{"formula": "trigonal FeCuSb2", "sg": "P-3m1", "xc": "r²SCAN", "optical dielectric constant (real part, 633 nm)": -9.0, "imaginary relative permittivity (2nk) at 633 nm": 26}
{"formula": "ScMgGa2", "sg": "P4/mmm", "xc": "r²SCAN", "optical dielectric constant (real part, 633 nm)": 1.1, "imaginary relative permittivity (2nk) at 633 nm": 35}
{"formula": "rhombohedral SrAl3Ge3", "sg": "R-3", "xc": "r²SCAN", "optical dielectric constant (real part, 633 nm)": 10, "imaginary relative permittivity (2nk) at 633 nm": 3.8}
{"formula": "tetragonal Ba3Cu2", "sg": "P4/mbm", "xc": "r²SCAN", "optical dielectric constant (real part, 633 nm)": -5.0, "imaginary relative permittivity (2nk) at 633 nm": 11}
{"formula": "rhombohedral Hf4C2Te", "sg": "R-3m", "xc": "r²SCAN", "optical dielectric constant (real part, 633 nm)": -2.2, "imaginary relative permittivity (2nk) at 633 nm": 11}
{"formula": "tetragonal La2Pd4AlSi3", "sg": "P-4m2", "xc": "r²SCAN", "optical dielectric constant (real part, 633 nm)": -1.8, "imaginary relative permittivity (2nk) at 633 nm": 13}
{"formula": "tetragonal SrRh2GeSi", "sg": "P4/nmm", "xc": "r²SCAN", "optical dielectric constant (real part, 633 nm)": -7.3, "imaginary relative permittivity (2nk) at 633 nm": 10}
{"formula": "orthorhombic HfZr2Rh", "sg": "Cmcm", "xc": "r²SCAN", "optical dielectric constant (real part, 633 nm)": -4.6, "imaginary relative permittivity (2nk) at 633 nm": 26}
{"formula": "tetragonal Mg5Ag4In4", "sg": "I4/m", "xc": "r²SCAN", "optical dielectric constant (real part, 633 nm)": -30, "imaginary relative permittivity (2nk) at 633 nm": 19}
{"formula": "monoclinic Ti2Nb3Al4", "sg": "C2/m", "xc": "r²SCAN", "optical dielectric constant (real part, 633 nm)": 0.05, "imaginary relative permittivity (2nk) at 633 nm": 23}
{"formula": "trigonal LaZn2P2", "sg": "P-3m1", "xc": "r²SCAN", "optical dielectric constant (real part, 633 nm)": 8.8, "imaginary relative permittivity (2nk) at 633 nm": 6.1}
{"formula": "hexagonal In (indium)", "sg": "P6_3/mmc", "xc": "r²SCAN", "optical dielectric constant (real part, 633 nm)": -44, "imaginary relative permittivity (2nk) at 633 nm": 13}
{"formula": "orthorhombic Y3Mg2Au3Zn", "sg": "Amm2", "xc": "r²SCAN", "optical dielectric constant (real part, 633 nm)": -4.2, "imaginary relative permittivity (2nk) at 633 nm": 21}
{"formula": "orthorhombic YNiC2", "sg": "Amm2", "xc": "r²SCAN", "optical dielectric constant (real part, 633 nm)": 6.9, "imaginary relative permittivity (2nk) at 633 nm": 16}
{"formula": "cubic CaTl3", "sg": "Pm-3m", "xc": "r²SCAN", "optical dielectric constant (real part, 633 nm)": -23, "imaginary relative permittivity (2nk) at 633 nm": 7.3}
{"formula": "tetragonal Zr2AgZn2", "sg": "P4/mbm", "xc": "r²SCAN", "optical dielectric constant (real part, 633 nm)": -3.9, "imaginary relative permittivity (2nk) at 633 nm": 20}
{"formula": "rhombohedral HoAu3Al7", "sg": "R-3c", "xc": "r²SCAN", "optical dielectric constant (real part, 633 nm)": 8.4, "imaginary relative permittivity (2nk) at 633 nm": 33}
{"formula": "orthorhombic Pd3Au4In", "sg": "Immm", "xc": "r²SCAN", "optical dielectric constant (real part, 633 nm)": -6.2, "imaginary relative permittivity (2nk) at 633 nm": 16}
{"formula": "cubic Ba2ScHfS6", "sg": "Fm-3m", "xc": "r2SCAN+rVV10", "optical dielectric constant (real part, 633 nm)": 7.8, "imaginary relative permittivity (2nk) at 633 nm": 0.98}
{"formula": "Sc2Mg2Ag3Zn", "sg": "P-4m2", "xc": "r²SCAN", "optical dielectric constant (real part, 633 nm)": -5.3, "imaginary relative permittivity (2nk) at 633 nm": 8.9}
{"formula": "tetragonal Mg2Pd9Ag", "sg": "P4/mmm", "xc": "r²SCAN", "optical dielectric constant (real part, 633 nm)": -9.4, "imaginary relative permittivity (2nk) at 633 nm": 16}
{"formula": "tetragonal Cu4Au3Al4", "sg": "I4/mmm", "xc": "r²SCAN", "optical dielectric constant (real part, 633 nm)": -12, "imaginary relative permittivity (2nk) at 633 nm": 17}
{"formula": "HfTi2NbC4", "sg": "P2/m", "xc": "r²SCAN", "optical dielectric constant (real part, 633 nm)": 12, "imaginary relative permittivity (2nk) at 633 nm": 13}
{"formula": "orthorhombic Au2GeBi", "sg": "Pmmn", "xc": "r²SCAN", "optical dielectric constant (real part, 633 nm)": -15, "imaginary relative permittivity (2nk) at 633 nm": 21}
{"formula": "orthorhombic CaPt2Ge", "sg": "Cmcm", "xc": "r²SCAN", "optical dielectric constant (real part, 633 nm)": -2.6, "imaginary relative permittivity (2nk) at 633 nm": 17}
{"formula": "orthorhombic ScZrAu", "sg": "Pnma", "xc": "r²SCAN", "optical dielectric constant (real part, 633 nm)": 0.73, "imaginary relative permittivity (2nk) at 633 nm": 17}
{"formula": "tetragonal TiPdPtGa", "sg": "I-4m2", "xc": "r²SCAN", "optical dielectric constant (real part, 633 nm)": 4.7, "imaginary relative permittivity (2nk) at 633 nm": 21}
{"formula": "cubic Ti2Rh6B", "sg": "Fm-3m", "xc": "r²SCAN", "optical dielectric constant (real part, 633 nm)": 21, "imaginary relative permittivity (2nk) at 633 nm": 39}
{"formula": "tetragonal YIn2Sn", "sg": "I-4m2", "xc": "r²SCAN", "optical dielectric constant (real part, 633 nm)": -6.8, "imaginary relative permittivity (2nk) at 633 nm": 49}
{"formula": "orthorhombic Ca6MgIn5", "sg": "Cmmm", "xc": "r²SCAN", "optical dielectric constant (real part, 633 nm)": -5.1, "imaginary relative permittivity (2nk) at 633 nm": 14}
{"formula": "TaNb5Ir2", "sg": "P-4m2", "xc": "r²SCAN", "optical dielectric constant (real part, 633 nm)": -3.3, "imaginary relative permittivity (2nk) at 633 nm": 38}
{"formula": "tetragonal Ca4AuSn3", "sg": "P4/mmm", "xc": "r²SCAN", "optical dielectric constant (real part, 633 nm)": -7.2, "imaginary relative permittivity (2nk) at 633 nm": 11}